Calculated properties

1. LuTaO4 (lutetium tantalate) (space group #30): DFT-PBEsol density 9.420 g/cm³, mean distance to the nearest neighbour 1.956 Å, lattice constant a 5.219 Å, lattice constant c 5.704 Å [observed: LuTaO4 (phase not stated): density = 9.75 g/cm³]
2. SbVC2, isolated sheet, +1.2% in-plane biaxial strain: DFT-HSE06 (remark: doubtful) electron affinity 5.33 eV
3. Pd6Ge2Si (space group P-6), -3.6% biaxial strain in the (0001) plane, other dimensions held: DFT-r2SCAN mean distance to the nearest neighbour 2.438 Å, shortest distance from Si to its first shell of neighbours 2.371 Å, longest distance from Si to its first shell of neighbours 2.550 Å
4. Al2CuIr (space group #123): PET-OMat-S (machine-learned potential) volume 13.5 Å³/atom